Crystal, Space group, Method, Theoretical least direct gap [eV]
Ca2Eu2Bi2O, I4/mmm, HSE06, 0.63